Computed values

Ti5GaSb2 (I4/mcm), (101) surface, 4.6 Å film by DFT-r2SCAN -> mean density of states in a window of roughly ±0.2 eV centred on EF 1.299 states/eV per atom
(100)-oriented W7Ag surface (#65), 6.3 Å thin film by DFT-HSE06 -> mean density of states in a window of roughly ±0.2 eV centred on EF 0.638 states/eV per atom